Simulation summary

amorphous InGaZnO4, O atom (bonded to 1 In, 1 Ga and 2 Zn at 1.93 to 2.24 Å), defect-free, quenched sample 6 by HSE06 on r²SCAN geometries (remark: such values missed their lab check; a learned potential made the glass) → C_Q (e²qQ/h) of ¹⁷O -1.15 MHz